{"compound": "3C-silicon carbide", "system": "interstitial silicon (Siᵢ), 3C polytype, charge +1, spin 1/2, about Cs symmetry, nucleus: C with 4 Si at 1.75 to 1.93 Å, 1.75 Å from the atom with the most spin", "method": "DD-PBE0 on HSE06 geometries", "remark": "this charge is never the stable one; the state is in doubt", "¹³C Fermi contact term a [MHz]": 13.9, "anisotropic ¹³C HFC A_aniso (A∥ = A_iso + 2A_aniso) [MHz]": 2.72, "site spin magnetisation (Voronoi-cell integration) [electrons]": 0.026}